DFT results

Cd3ZnTe4 (P-43m)
functional: r2SCAN+rVV10
volume: 33 Å³ per atom

CaNiIn2O5 (#63)
functional: r2SCAN+U
density: 6.30 g/cm³
energy above competing phases: 34 meV/atom

sarcopside-type Ni3(PO4)2
functional: r2SCAN+U
formation energy: -2.0 eV per atom

CrC3O6 (R-3c)
functional: r2SCAN+U+rVV10
volume: 13 Å³ per atom